Calculated properties

monoclinic ZrO2 (space group P21/c), Ga on Zr's site next to N on O's site, charge +3, spin 1/2, on the O site with 3 Zr at a mean 2.09 Å, about C1 symmetry, nucleus: O with 1 N at 1.35 Å and 2 Zr at 2.19 to 2.31 Å, 1.35 Å from the atom with the most spin by HSE06 → isotropic ¹⁷O hyperfine coupling a -11.7 MHz, axial ¹⁷O hyperfine coupling b (A∥ = a + 2b) -22.1 MHz, quadrupole coupling eQVzz/h of ¹⁷O -12.9 MHz, field-gradient asymmetry η 0.55, net spin on the atom (in its Voronoi cell) 0.117 electrons, net s spin on the atom (in its PAW sphere) 0.002 electrons
Ru(0001), with a full layer of H in fcc hollows, reacted Ta(NtBu)(NEt2)3 (turned into C16H40N4Ta (with H from the slab, with no bond to the surface)), coverage 0.63 per nm² by r2SCAN on r2SCAN+rVV10 geometries (remark: other products may be lower) → work function with the adsorbate 3.18 eV
orthorhombic Hf0.5Zr0.5O2(100) on amorphous SiO2, Zr atom (bonded to 7 O at 1.99 to 2.70 Å; 6.2 Å from the defect's centre; 1.3 Å into the orthorhombic Hf0.5Zr0.5O2 from the interface) at interstitial H (charge +1; 2.1 Å into the amorphous SiO2 from the interface) in a stack by r2SCAN ΔSCF on HSE06 geometries (remark: atoms' shifts narrowly missed their lab check; one small model of the interface; the alloy is an ordered stand-in) → core-level Zr 3d binding-energy shift (relative to the mean line inside the orthorhombic Hf0.5Zr0.5O2 without the defect) 0.42 eV
HOCl + SiH2(OH)(SiH3) reaction yielding HCl + SiH2(OH)(OSiH3) in water, 1 mol dm⁻³ in pure water, undissociated forms, no explicit solvent by LC-ωPBE-D3(BJ)/SMD//B3LYP-D4 (remark: checked against only a few measurements) → Gibbs energy of reaction at 25 °C -444.0 kJ/mol
NbN (space group P-6m2), vacancy-mediated migration of Li, Nb-site substitutional–vacancy pair, vacancy also on the Nb site by RPBE on r2SCAN geometries (remark: not checked against measurements) → solute-vacancy binding energy (positive if they attract) 0.55 eV
H-terminated Si(100)-(2×1) (one H per dimer atom) after addition of 1.7 HF per nm², recoil ejection of H from the surface, H recoil perpendicular to and away from the surface, outermost site, 1 H–Si surface bond, cell area 1.18 nm², 0 K by r2SCAN molecular dynamics (remark: this method missed its lab check on differences between elements' cohesive energies) → threshold recoil energy 3.60 eV, ratio of the threshold recoil energy to the frozen-atom removal energy 1.03
interstitial Be in amorphous Ru70Ta30, geometry-optimized from the largest cavities, site average by r2SCAN (remark: a learned potential made the glass) → magnetic moment of Be (at rest) 0 μB, distance from Be to its nearest atom (at rest) 2.23 Å
Ga_Si substitutional defect near the Si3N4/GaN interface, polar-face model, 4.0 Å deep in a-Si3N4 on Ga-face GaN (0001), interface 1, 4 N neighbours by HSE06 (remark: one site in one model) → net spin moment (charge state 0) 1 μB, length of the Ga atom's shortest bond, to N (charge state 0) 1.811 Å, intrinsic atomic orbital (IAO) charge of the Ga atom (charge state 0) 0.89 e, largest Hirshfeld spin of one atom, on N (charge state 0) 0.55 μB
clean TiN(100), C atom (bonded to 3 H and Al) of intact adsorbed AlMeCl2, surface coverage 0.86 nm⁻² by PBEsol ΔSCF on r2SCAN+rVV10 geometries (remark: its lab check passed, but had no case like this) → core-level C 1s binding energy (from the Fermi level, calibrated to one measured line) 284.47 eV
gas-phase conversion of ZnH(C2H5) to ZnH2 via protonolysis by H2 with release of C2H6 by transition-state theory with Eckart tunneling on PW6B95-D3(BJ)//ωB97X-D3(BJ) (remark: the same calculation in ωB97M-V missed its lab check on rates) → log10 of the rate constant in cm³ molecule⁻¹ s⁻¹ (100 °C, high-pressure limit) -33.8, log10 of the rate constant in cm³ molecule⁻¹ s⁻¹ (200 °C, high-pressure limit) -29.3, log10 of the rate constant in cm³ molecule⁻¹ s⁻¹ (300 °C, high-pressure limit) -26.3, log10 of the rate constant in cm³ molecule⁻¹ s⁻¹ (400 °C, high-pressure limit) -24.1
amorphous indium gallium zinc oxide with an atomic ratio of In:Ga:Zn = 2:1:2, In atom (with a share of the trapped electrons; neighbours O at 2.21, 2.22, 2.34 and 2.64 Å; nearest metal Ga at 3.09 Å; 1.89 Å from the defect) at an O vacancy (charge 0; the missing O was bonded to 2 In and 1 Zn; nearest metals In at 1.9 Å, Zn at 2.3 Å, Zn at 2.6 Å, In at 2.7 Å and Zn at 3.2 Å) by r2SCAN (remark: a learned potential made the glass; it may ionize in a larger cell) → gain of s electrons in the atom's sphere (relative to the same atom without the defect) 0.26
gas-phase dissociative electron attachment e⁻ + RhCp(NCMe) → RhCp⁻ + MeCN, NCMe: acetonitrile by r2SCAN-D4//ωB97X-D3(BJ) (remark: not checked against measurements) → thermochemical threshold energy at 0 K 1.13 eV
w-AlN, Hg incorporated on the Al sublattice (Hg(Al)), charge +1, spin 1, about Cs symmetry, nucleus: Al with 4 N at 1.87 to 1.89 Å, 1.89 Å from the atom with the most spin, mean of 2 alike by DD-PBE0 on HSE06 geometries → net spin on the atom (in its Voronoi cell) -0.001 electrons
amorphous In-Ga oxide (In:Ga = 1:5), Ga atom (bonded to 5 O at 1.86 to 1.98 Å) (the higher in coupling of 2 such), defect-free, quenched sample 7 by HSE06 on r2SCAN geometries (remark: such values missed their lab check; a learned potential made the glass) → quadrupole coupling C_Q of ⁷¹Ga -14.2 MHz
parallel bilayer of MgI2 in AbC CaB stacking, stacking written from the bottom layer up, anion sites capitalized by LDA (remark: not checked against measurements) → energy relative to AbC AbC stacking 57.45 meV per unit cell, interlayer spacing between the facing atomic planes 4.108 Å
Ir (space group Fm-3m), randomly distributed substitutional As on Ir sites, 12.0 defects per 100 lattice sites by PBEsol → density of states at the Fermi level 0.94 states/(eV atom)